DFT results

In2AlAs3 (space group #164), neutral arsenic vacancy (V_As) (next to 6 In), pure-element reservoirs, 24-atom supercell by PBEsol => ΔEf 0.35 eV
(100)-oriented SrScP surface (space group #129), 22.9-Å-thick slab by PET-OMAD-S (machine-learned potential) => surface formation energy 0.74 J/m2
(110)-oriented L21 FeCo2Ga surface, 8.0-Å-thick slab by rev-vdW-DF2 => net spin moment 1.19 μB/atom
(110)-oriented Zr4MnRh3 surface (space group #123), 6.8-Å-thick slab by HSE06 => spin polarization ratio near the Fermi energy -19.50 %, highest spin magnetic moment among all atomic sites 4.051 μ_B
(100)-oriented YPd2Si surface (space group #62), 10.9-Å-thick slab by r²SCAN => surface formation energy 1.73 J/m2
MnBiS2 (space group #12) by HISS => calculated energy gap 0.00 eV
Ta3Pd (space group Cmmm), (100) surface, 6.9 Å film by HSE06 => density of states within about 0.2 eV of the Fermi energy 0.788 states/eV per atom
Y2SiS (space group I41/amd), Cl substituting for S, 10% Cl by HSE06 => density of states within about 0.4 eV of the Fermi energy 0.129 states/eV per atom
Hf2S3Se (space group #11) by r2SCAN+D3(BJ) => hole effective mass (harmonic mean over directions) 0.332 m0
gadolinium diboride (GdB2) (space group #191), (11-20) slab, 6.5-Å-thick slab by HSE06 => net spin moment 2.43 μB/atom
InAlS3 (space group P63/mmc), neutral In vacancy, 30-atom cell by PBEsol (remark: doubtful: the moment doesn't fit the electron count, so bands are partly filled on this k-mesh) => calculated largest energy gap near the Fermi level 1.222 eV, calculated energy gap between occupied and unoccupied states 0.000 eV
BaMg2Sn2 (space group P4/nmm) by PBEsol => volume 28.6 A^3/atom
Ti2V2GeSi (space group #99), molybdenum substituting for vanadium (Mo_V), 1 out of 8 by HSE06 => density of states within about 0.4 eV of the Fermi energy 0.399 states/eV per atom
Rb2PdCl4F2 (space group #12), nickel substituting for palladium (Ni_Pd), 1 out of 4 by r²SCAN => calculated largest energy gap near the Fermi level 1.046 eV, calculated energy gap between occupied and unoccupied states 1.046 eV
HfNb5Pd4Al6 (space group #38) by PBEsol => density of states within about 0.4 eV of the Fermi energy 0.585 states/eV per atom, enthalpy of mixing ΔH_mix from the P-62m end members Hf3Pd2Al3 and Nb3Pd2Al3 4.667 meV/atom
BaRh2F12 (space group #2) by rVV10 => net spin moment 0.27 μB/atom
(010)-oriented Ag5Cu surface (space group #8), 4.2-Å-thick slab by r²SCAN => surface formation energy 1.10 J/m2
La2AlGaO6 (space group #14) by r²SCAN => ε(0) 26.9
ScAlNb2O8 (space group Cm), N substituting for O (site 5 of 8), 1 in 32 by PBEsol => cell spin magnetic moment 1 μ_B, highest spin magnetic moment among all atomic sites 0.573 μ_B
SnGe2 (space group Cmcm), (001) surface, 13.7 Å film, hydrogen-capped by PBEsol => density of states within about 0.2 eV of the Fermi energy 0.075 states/eV per atom
RuRh2Co2Al5 (space group Cm), (010) surface, 4.1 Å film by r2SCAN+rVV10 => net spin moment 0.31 μB/atom
Sc3Au2Ga4 (space group C2/m), Ge substituting for Ga (next to 1 Au and 2 Ga), 1 in 16 by LDA => density of states within about 0.4 eV of the Fermi energy 0.487 states/eV per atom
MgMnVP2O8F2 (space group #2), neutral vanadium self-interstitial, supercell of 30 atoms by WC => cell spin magnetic moment 17 μ_B, highest spin magnetic moment among all atomic sites 4.529 μ_B
Rh2MoWO10 (space group #25) by PBEsol => density of states within about 0.4 eV of the Fermi energy 0.350 states/eV per atom, spin polarization ratio near the Fermi energy 7.79 %, highest spin magnetic moment among all atomic sites 0.146 μ_B